interstitial hydrogen near the interface between SiO2 and Si(001), 7.1 Å into the Si from interface 1, bonded to 2 Si at charge +1, bonded to 1 Si at charge -1, Fermi level at the VBM of Si, against H2 molecules; HISS (remark: one site in one model; not checked against measurements); ΔEf, charge state +1: 0.68 eV; ΔEf, charge state 0: 1.87 eV